DFT results

Q: What does r2SCAN give for KRhCd₃ (space group No. 65)?
A: The net magnetization is 0.00 μ_B/atom.

Task: estimate the r2SCAN result for Chevrel-phase AgMo₆Se₈.
Answer: net magnetization 0.00 μ_B/atom

Task: estimate the r2SCAN result for Mn₃P (space group No. 82).
Answer: net magnetization 0.00 μ_B/atom

Task: estimate the r2SCAN result for orthorhombic GdScO₃.
Answer: net magnetization 0.00 μ_B/atom

Measurements on Fe0.625Ni0.375 (alloy) find a saturation moment per atom of 1.914 μB (2 K, mean moment, mainly fcc).
Q: What does r2SCAN give for Fe₅Ni₃ (space group No. 65)?
A: The net magnetization is 2.06 μ_B/atom.

Q: What does LAK give for pseudocubic Si₃P₄ (space group No. 215)?
A: The net magnetization is 0.00 μ_B/atom.

Q: What does r2SCAN give for Y₃MnO₇ (space group No. 38)?
A: The net magnetization is 0.18 μ_B/atom.

Q: What does r2SCAN give for AlTi2V2N3 (space group P63/mmc)?
A: The net magnetization is 0.00 μ_B/atom.

Q: What does r2SCAN+rVV10 give for MnTi3Se6 (space group R-3)?
A: The net magnetization is 0.30 μ_B/atom.

Task: estimate the r2SCAN result for ordered In₀.₅Al₀.₅O (space group No. 166).
Answer: net magnetization 0.00 μ_B/atom

Task: estimate the r2SCAN result for rock-salt TaN.
Answer: net magnetization 0.00 μ_B/atom

Task: estimate the HSE06+D3 result for Tl₂B₂Se₇ (space group No. 15).
Answer: net magnetization 0.00 μ_B/atom

Q: What does r2SCAN give for Zr₃NbC₄ (space group No. 221)?
A: The net magnetization is 0.00 μ_B/atom.

Task: estimate the r2SCAN result for TaPt₃ (space group No. 59).
Answer: net magnetization 0.00 μ_B/atom

Q: What does r2SCAN give for TlCu₂Se₂S (space group No. 36)?
A: The net magnetization is 0.00 μ_B/atom.

Q: What does r2SCAN give for Mn₆SiB₂ (space group No. 71)?
A: The net magnetization is 0.00 μ_B/atom.